Calculated properties

Compound & System & Method & Remark & Segregation energy from a substitutional site in bulk Mo (negative if bound) [eV] \\
\hline
germanium at the Σ13 (510)[001] symmetric tilt boundary of body-centered cubic Mo & substituting for Mo 2.2 Å from the boundary plane, one solute atom per 0.76 nm² & r²SCAN & this method missed its lab check & -0.56 \\